Computed values

monoclinic AlGa$_2$AsSb$_2$ in P2, P on the Sb site (site 3 of 3), 1/8 substitution; DFT-r2SCAN; substitution energy -0.48 eV
tetragonal MoSrF$_6$ in I4/m; AM05; spin polarization near the Fermi level 100 %; highest spin moment of any atom 1.533 μB
full-Heusler Fe$_2$MnSi, In on the Si site, 1/8 substitution; DFT-HSE06 (remark: doubtful: the result may owe much to the strain of another method's geometry); electronic DOS in a window of about ±0.4 eV centered on the Fermi energy 0.438 states/eV per atom; spin polarization near the Fermi level -38.21 %; total spin moment m$_s$ of the cell 65.96 μB; highest spin moment of any atom 3.485 μB
hexagonal NiCa$_6$Sb$_2$ (10-10) in P-62m, 14.2 Å thick layer; MS-PBEl; computed E$_{gap}$ 0.00 eV